| Crystal | Space group | Theory | Calculated smallest direct gap [eV] |
|---|---|---|---|
| Na₂Hf₂O₅ | #123 | GGA-PBE | 2.590 |
| CuH (cuprous hydride) | #186 | GW (G₀W₀@PBE) | 1.563 |